Calculated properties

FePtNi in I4mm / SCAN / average DOS within approximately ±0.2 eV of the Fermi level 0.699 states/eV per atom / average v_F 4.541 10⁵ m/s / DOS spin polarization near E_F -55.05 % / maximum spin magnetic moment on a single atom 3.165 Bohr magnetons
indium bismuth telluride In3BiTe4 in No. 139 / r2SCAN+SOC (remark: doubtful) / average DOS within approximately ±0.2 eV of the Fermi level 0.530 states/eV per atom
C54 TiGe2 / LAK / average DOS within approximately ±0.2 eV of the Fermi level 0.329 states/eV per atom
zinc scandium sulfide ZnScS2 in No. 166 / DFT-r2SCAN / average DOS within approximately ±0.2 eV of the Fermi level 0.573 states/eV per atom / average v_F 2.929 10⁵ m/s / unscreened plasma energy averaged over polarisation directions 2.981 eV / basal-plane Drude plasma energy ħω_p 2.811 eV / bare c-axis plasma frequency ω_p,c 3.296 eV / direction-averaged resistivity scaling figure of merit (ρ_0λ) 18.71 10⁻¹⁶ Ω m²
AuNiTe2 in R-3m, on the lattice of AgNiTe2 / AM05 / average DOS within approximately ±0.2 eV of the Fermi level 0.598 states/eV per atom / average v_F 6.888 10⁵ m/s
In4NP2As in R3m, at 6 GPa / rev-vdW-DF2 / average DOS within approximately ±0.2 eV of the Fermi level 0.079 states/eV per atom
MgSc2Ir in P4/mmm / HSE03+SOC / average DOS within approximately ±0.2 eV of the Fermi level 0.427 states/eV per atom
K2HfNbO6 in Fm-3m / MVS / average DOS within approximately ±0.2 eV of the Fermi level 0.503 states/eV per atom
YAlSn intermetallic in No. 187 / DFT-r2SCAN / average DOS within approximately ±0.2 eV of the Fermi level 0.194 states/eV per atom / average v_F 4.703 10⁵ m/s
Ir2Cu2Ni in R-3m / optB88-vdW / average DOS within approximately ±0.2 eV of the Fermi level 0.932 states/eV per atom / maximum spin magnetic moment on a single atom 0.084 Bohr magnetons
tin germanide SnGe in No. 166 / DFT-PBEsol / average DOS within approximately ±0.2 eV of the Fermi level 0.182 states/eV per atom / average v_F 5.400 10⁵ m/s
titanium niobium silicide TiNbSi2 in No. 26 / DFT-r2SCAN / average DOS within approximately ±0.2 eV of the Fermi level 0.526 states/eV per atom
CaMgNi4 intermetallic in No. 216 / LAK / average DOS within approximately ±0.2 eV of the Fermi level 1.092 states/eV per atom
barium rhodium gallium arsenide BaRh2GaAs in No. 107, (100)-plane biaxial strain: +0.5% / DFT-PBEsol / average DOS within approximately ±0.2 eV of the Fermi level 0.300 states/eV per atom / strain energy E_s 0.369 meV/atom / average in-plane stress (tensile positive) 0.589 GPa
PtGaAgZn in P4mm / DFT-r2SCAN / average DOS within approximately ±0.2 eV of the Fermi level 0.321 states/eV per atom / unscreened plasma energy averaged over polarisation directions 8.095 eV / basal-plane Drude plasma energy ħω_p 8.377 eV / bare c-axis plasma frequency ω_p,c 7.498 eV / direction-averaged resistivity scaling figure of merit (ρ_0λ) 8.711 10⁻¹⁶ Ω m² / basal-plane ρλ 8.046 10⁻¹⁶ Ω m²
LaNi intermetallic in No. 166 / DFT-PBEsol / average DOS within approximately ±0.2 eV of the Fermi level 1.189 states/eV per atom / average v_F 2.512 10⁵ m/s